First-principles data

[HSE06 hybrid DFT] BaYb2NiO5 (Immm): longest Ni bond length in the first coordination shell = 1.864 Å
[r2SCAN meta-GGA] PdNi3B2 (Fmm2), uniaxially strained by +2% along [100]: longest Ni bond length in the first coordination shell = 2.206 Å, strain averaged over the two transverse directions = -0.551 %
[r2SCAN meta-GGA] PdCo2Pt5Ni2 (P2/m), -2% uniaxial strain along [100]: longest Ni bond length in the first coordination shell = 2.800 Å, strain averaged over the two transverse directions = 0.582 %
[r2SCAN meta-GGA] NiAg8In5 (Amm2), biaxial ε∥ = -1%, (001) plane: longest Ni bond length in the first coordination shell = 3.079 Å, (001) out-of-plane strain = 1.142 %
[r2SCAN meta-GGA] Ni2AgSn6 (C2/m), biaxial ε∥ = +0.75%, (001) plane: longest Ni bond length in the first coordination shell = 2.846 Å, (001) out-of-plane strain = -0.779 %
[DFT (PBEsol)] PtNi7 (Cmmm), biaxial ε∥ = +0.8%, (001) plane: longest Ni bond length in the first coordination shell = 2.597 Å, (001) out-of-plane strain = -0.982 %
[r2SCAN meta-GGA] MnNiV2O7 (C2), uniaxially strained by -3% along [001] (remark: not the ground state): longest Ni bond length in the first coordination shell = 2.069 Å, strain averaged over the two transverse directions = 1.298 %
[r2SCAN meta-GGA] NbNi2Al8 (Immm): longest Ni bond length in the first coordination shell = 2.713 Å
[DFT (PBEsol)] CrNi3 (Pmmm): longest Ni bond length in the first coordination shell = 2.468 Å
[DFT (PBEsol)] Fe7Ni (Pmmm), biaxial ε∥ = -2%, (100) plane: longest Ni bond length in the first coordination shell = 2.427 Å, (100) out-of-plane strain = 2.841 %
[r2SCAN meta-GGA] Lu2NiIrAl4 (Amm2): longest Ni bond length in the first coordination shell = 3.006 Å
[r2SCAN meta-GGA] YNi2Zn (Pmma): longest Ni bond length in the first coordination shell = 2.893 Å
[r2SCAN meta-GGA] Na2AlNiO4 (P2/m), pressure: 6 GPa (remark: not the ground state): longest Ni bond length in the first coordination shell = 2.000 Å, volumetric strain = -3.750 %
[r2SCAN meta-GGA] ordered Mo0.5W2.5Ir2Ni (Cm), biaxial ε∥ = -1.2%, (001) plane: longest Ni bond length in the first coordination shell = 2.802 Å, (001) out-of-plane strain = 1.366 %
[DFT (PBEsol)] FeNi2Te4 (C2/m), +0.5% biaxial strain in the (100) plane: longest Ni bond length in the first coordination shell = 2.729 Å, (100) out-of-plane strain = -0.509 %